Simulation summary

According to PBE+D3(BJ), Ge(In) in BrInO in Pmmn, no. 59 (1 in 8) (remark: doubtful: the moment doesn't fit the electron count, so bands are partly filled on this k-mesh) has a total spin moment per cell of 0.778 Bohr magnetons and a largest local magnetic moment (spin contribution) of 0.162 Bohr magnetons.